First-principles data

compound & system & method & remark & result \\
\hline
hydroxylated m-HfO2(-111) with terminal and bridging OH coverages of 2.3 and 2.3 nm⁻² & Si atom (bonded to F and 3 C) of intact adsorbed SiMe3F, coverage 0.76 per nm² & r2SCAN ΔSCF on r2SCAN+rVV10 geometries & not checked against measurements; at best metastable, as a reacted form is lower & core-level Si 2p3/2 binding-energy shift (relative to Si bonded to F and 3 C in gaseous SiMe3F) 0.04 eV; initial-state part of the Si 2p3/2 shift (relative to Si bonded to F and 3 C in gaseous SiMe3F) 1.10 eV; final-state (screening) part of the Si 2p3/2 shift (relative to Si bonded to F and 3 C in gaseous SiMe3F) -1.06 eV \\
reaction Al(C2H5)3* → Al(C2H5)2* + C2H5* on Al/Ni-terminated NiAl(110) precovered with 2.4 dmap per nm² & 1.64 nm² cell, dmap: 1-dimethylamino-2-propoxide & rev-vdW-DF2 & this method missed its lab check on clean surfaces' barriers; the layer has a lower arrangement that the search missed; the saddle has no imaginary mode on a rigid slab; it binds differently on the clean surface; the clean surface's cell may differ in width & change in transition-state energy from the clean surface, with both energies relative to the gas 1.11 eV \\